Calculated properties

DFT-PBEsol gives Ta7In (Cmmm) a density of states within about 0.2 eV of the Fermi energy of 0.771 states/eV per atom.

DFT-PBEsol gives FrLiHgSe2 (I-4m2) a bulk elastic modulus of 25 GPa.

DFT-PBEsol predicts that tetragonal MgCu4P2 (P4_2/mnm) has a volume per atom of 13 Å³ per atom.

DFT-PBEsol gives Ir5CoAl4 (P4/mmm) (-1% biaxial strain in the (001) plane) a cell length a of 2.941 Å, a c-axis lattice parameter of 15.18 Å, a mass density of 14.26 g/cm³, a mean NN distance of 2.555 Å, a shortest Al nearest-neighbour distance of 2.534 Å and a maximum distance from Al to its first-shell neighbors of 3.063 Å.

DFT-r2SCAN gives orthorhombic MnCuSn (Pnma) a volume per atom of 17 Å³ per atom.

MACE-MPA-0 (machine-learned potential) gives tetragonal V2FePd5 (P-4m2) a lowest zone-center optical phonon frequency (negative if imaginary) of 100.7 cm^-1.

LAK predicts that monoclinic BaSrBi2O6 (Cm) (remark: doubtful: it includes the strain energy of another functional's geometry) has a ΔHf of -2.0 eV atom⁻¹.

r2SCAN+SOC predicts that Ag4Ge (P4/nbm) (remark: doubtful) has a density of states within about 0.2 eV of the Fermi energy of 0.327 states/eV per atom.